{"formula": "m-ZrO2", "case": "Ti atom occupying a Zr lattice site complexed with a La atom occupying a Zr lattice site, charge -2, spin 1/2, about C1 symmetry, nucleus: O with 1 Ti at 1.92 Å, 1 Zr at 2.05 Å and 1 La at 2.27 Å, 1.92 Å from the atom with the most spin", "xc": "HSE06", "isotropic part of the ¹⁷O hyperfine tensor [MHz]": 4.41, "¹⁷O dipolar hyperfine coupling T (A∥ = a_iso + 2T) [MHz]": -2.52, "CQ(¹⁷O) [MHz]": 2.12, "electric field gradient asymmetry parameter": 0.36, "N↑ − N↓ in the atom's Voronoi cell [electrons]": 0.011, "s-orbital spin population in the atom's PAW sphere [electrons]": -0.001}
{"formula": "monoclinic HfO2", "case": "W atom occupying a Hf lattice site complexed with a La atom occupying a Hf lattice site, charge -2, spin 3/2, about C1 symmetry, nucleus: O with 3 Hf at 2.03 to 2.13 Å, 2.86 Å from the atom with the most spin", "xc": "HSE06", "isotropic part of the ¹⁷O hyperfine tensor [MHz]": -7.46, "¹⁷O dipolar hyperfine coupling T (A∥ = a_iso + 2T) [MHz]": -1.34, "CQ(¹⁷O) [MHz]": 2.43, "electric field gradient asymmetry parameter": 0.28, "N↑ − N↓ in the atom's Voronoi cell [electrons]": 0.039, "s-orbital spin population in the atom's PAW sphere [electrons]": 0.002}
{"formula": "monoclinic Ga2O3", "case": "Mg atom occupying a Ga lattice site complexed with a Hf atom occupying a Ga lattice site, charge +1, spin 1/2, on the Ga site with 6 O at a mean 2.00 Å and the Ga site with 6 O at a mean 2.00 Å, about C1 symmetry, nucleus: O with 3 Ga at 1.85 to 1.93 Å, 2.75 Å from the atom with the most spin", "xc": "DD-PBE0 on HSE06 geometries", "isotropic part of the ¹⁷O hyperfine tensor [MHz]": -5.66, "¹⁷O dipolar hyperfine coupling T (A∥ = a_iso + 2T) [MHz]": -5.97, "CQ(¹⁷O) [MHz]": 6.66, "N↑ − N↓ in the atom's Voronoi cell [electrons]": 0.031}
{"formula": "sapphire (Al2O3)", "case": "Ir atom occupying an Al lattice site, charge +2, spin 1, about C1 symmetry, nucleus: O with 1 Ir at 1.87 Å and 3 Al at 1.92 to 2.12 Å, 1.87 Å from the atom with the most spin", "xc": "DD-PBE0 on HSE06 geometries", "isotropic part of the ¹⁷O hyperfine tensor [MHz]": -12.0, "¹⁷O dipolar hyperfine coupling T (A∥ = a_iso + 2T) [MHz]": 11.0, "CQ(¹⁷O) [MHz]": -3.93, "N↑ − N↓ in the atom's Voronoi cell [electrons]": 0.245}
{"formula": "HfSiO4", "sg": "I41/amd", "case": "Ti on Hf's site next to interstitial H, charge 0, spin 1/2, about C1 symmetry, nucleus: O with 1 H at 0.98 Å, 1 Si at 1.69 Å, 1 Ti at 2.28 Å and 1 Hf at 2.44 Å, 2.28 Å from the atom with the most spin", "xc": "HSE06", "isotropic part of the ¹⁷O hyperfine tensor [MHz]": 2.98, "¹⁷O dipolar hyperfine coupling T (A∥ = a_iso + 2T) [MHz]": -0.58, "CQ(¹⁷O) [MHz]": -5.99, "electric field gradient asymmetry parameter": 0.76, "N↑ − N↓ in the atom's Voronoi cell [electrons]": 0.006, "site-projected net spin of p character (PAW sphere) [electrons]": -0.002}
{"formula": "Hf1 O4 Zr1", "sg": "Pc, monoclinic", "case": "Sc atom occupying a Hf lattice site complexed with a N atom occupying an O lattice site, polar orthorhombic phase, Hf and Zr in alternate (001) planes, charge +1, spin 1/2, on the O site with 2 Hf and 1 Zr at a mean 2.11 Å, about C1 symmetry, nucleus: O with 1 N at 1.39 Å, 1 Hf at 2.20 Å, 1 Sc at 2.27 Å and 1 Zr at 2.44 Å, 1.39 Å from the atom with the most spin", "xc": "r2SCAN on HSE06 geometries", "remark": "in a test radical the isotropic part was over 25% off the all-electron value", "isotropic part of the ¹⁷O hyperfine tensor [MHz]": -23.4, "¹⁷O dipolar hyperfine coupling T (A∥ = a_iso + 2T) [MHz]": -22.7}
{"formula": "quartz (SiO2)", "sg": "P3221, trigonal", "case": "Ga atom occupying a Si lattice site complexed with an As atom occupying a Si lattice site, charge +1, spin 1/2, about C1 symmetry, nucleus: O with 2 Si at 1.59 to 1.63 Å, 2.55 Å from the atom with the most spin", "xc": "r2SCAN on HSE06 geometries", "remark": "HSE06, which gave the structure, may spread the hole too far; in a test radical the isotropic part was over 25% off the all-electron value", "isotropic part of the ¹⁷O hyperfine tensor [MHz]": -12.6, "¹⁷O dipolar hyperfine coupling T (A∥ = a_iso + 2T) [MHz]": -13.6}
{"formula": "Mg1 O1", "case": "Na atom occupying a Mg lattice site complexed with a N atom occupying an O lattice site, charge +3, spin 1/2, about C1 symmetry, nucleus: O with 6 Mg at 1.88 to 2.21 Å, 3.13 Å from the atom with the most spin", "xc": "DD-PBE0 on HSE06 geometries", "isotropic part of the ¹⁷O hyperfine tensor [MHz]": -0.99, "¹⁷O dipolar hyperfine coupling T (A∥ = a_iso + 2T) [MHz]": -0.91, "CQ(¹⁷O) [MHz]": 0.77, "N↑ − N↓ in the atom's Voronoi cell [electrons]": 0.003}